Calculated properties

crystal  case  functional  remark  result
near-interface V_O–H defect in the o-HfO2(100)/a-SiO2 stack  located 0.3 Å inside the orthorhombic HfO2 layer from interface 1  DFT (r2SCAN)  one site in one model; the passivant doesn't stay bonded at the defect; its depth differs with its charge; this method missed its lab check  O-H bond length (charge state +3) 0.969 Å; harmonic O-H stretch wavenumber (charge state +3) 3686 cm-1; anharmonic O-H stretch wavenumber (charge state +3) 3499 cm-1; harmonic O-D stretch wavenumber (charge state +3) 2684 cm-1; anharmonic O-D stretch wavenumber (charge state +3) 2584 cm-1
In dangling bond (backed by two P and one O) with added OH near the interface of Al2O3 on In-terminated InP(001)  in InP, 0.3 Å from the lower cation-terminated InP(001)/Al2O3 interface (no. 2)  DFT (r2SCAN)  one site in one model; the passivant also bonds to other atoms; this method missed its lab check  O-H bond length (charge state 0) 0.981 Å; harmonic O-H stretch wavenumber (charge state 0) 3412 cm-1; anharmonic O-H stretch wavenumber (charge state 0) 3135 cm-1; harmonic O-D stretch wavenumber (charge state 0) 2484 cm-1; anharmonic O-D stretch wavenumber (charge state 0) 2338 cm-1
O-vacancy defect with H and F added, near the a-Al2O3/a-InGaZnO4 heterointerface  in the amorphous Al2O3, 5.1 Å away from interface 1  DFT (r2SCAN)  one site in one model; this method missed its lab check  O-H bond length (charge state +2) 0.971 Å; harmonic O-H stretch wavenumber (charge state +2) 3614 cm-1; anharmonic O-H stretch wavenumber (charge state +2) 3403 cm-1; harmonic O-D stretch wavenumber (charge state +2) 2631 cm-1; anharmonic O-D stretch wavenumber (charge state +2) 2519 cm-1
regular Si-Si bond with added H and OH near the interface of SiO2 on Si0.75Ge0.25(001) strained to Si  1.6 Å from interface 1 on the Si0.75Ge0.25 side  DFT (r2SCAN)  one site in one model; its depth differs with its charge; this method missed its lab check  O-H bond length (charge state 0) 0.972 Å; harmonic O-H stretch wavenumber (charge state 0) 3522 cm-1; anharmonic O-H stretch wavenumber (charge state 0) 3253 cm-1; harmonic O-D stretch wavenumber (charge state 0) 2564 cm-1; anharmonic O-D stretch wavenumber (charge state 0) 2422 cm-1